With r2SCAN-D4/SMD//B3LYP-D4, we obtain for Ge–H bond cleavage in the germanium cluster model Ge(GeH₃)₂F-H by HF₂⁻ in aqueous solution (with 3 extra explicit water molecules and 1 M etchant, via an associative route) (remark: this method missed its lab check; the change with temperature is unreliable; ωB97M-V's barriers for Ge and SiGe are far above those from measured etch rates) a log10 of the Eyring rate constant per bond (s⁻¹) at 80 °C and 1 M etchant of -3.5.

Calculations on Ga-P bond breaking by acid hydrolysis (H₃O⁺, aqueous) in the Ga(OH)₂(H₂O)-PH₂ cluster model of GaP (reactants plus 6 explicit H2O, etchant conc. 1 M, hydrolysis route) with ωB97M-V/C-PCM//B3LYP-D4 (remark: this method missed its lab check; the change with temperature is unreliable; the metal has fewer neighbors than in many solids, so may react far more easily than its film; the metal may hold too few waters; ωB97M-V's barriers on metals are below measured ones) yield a log10 of the Eyring rate constant per bond (s⁻¹) at 80 °C and 1 M etchant of 1.8 and a log10 of the Eyring rate constant per bond (s⁻¹) at 160 °C and 1 M etchant of 3.8.

With LC-ωPBE-D3(BJ)/SMD//B3LYP-D4, we obtain for acid hydrolysis of the Si–Cl bond in SiCl(OH)₂-Cl by aqueous H₃O⁺ (with 3 extra explicit water molecules and 1 M etchant, via an associative route) (remark: this method missed its lab check; the change with temperature is unreliable; probably too high, as the hydronium must stay beside the bond) a log10 of the Eyring rate constant per bond (s⁻¹) at 80 °C and 1 M etchant of 0.7 and a log10 of the Eyring rate constant per bond (s⁻¹) at 160 °C and 1 M etchant of 1.1.

With PBE0-D3(BJ)/SMD//B3LYP-D4, we obtain for the aqueous Ga(OH)F(H₂O)-OGa(OH)₂(H₂O) + H₂O₂ reaction (Ga–O cleaved, etchant O–O bond preserved, Ga₂O₃ cluster model) (3 added explicit waters, c(etchant) = 1 mol/L, via initial addition of the new group to the metal) (remark: this method missed its lab check; the change with temperature is unreliable; the metal has fewer neighbors than in many solids, so may react far more easily than its film; the metal may hold too few waters; ωB97M-V's barriers on metals are below measured ones; forms with a further bridge, which can be much lower, were left out) a log10 of the Eyring rate constant per bond (s⁻¹) at 80 °C and 1 M etchant of 4.8.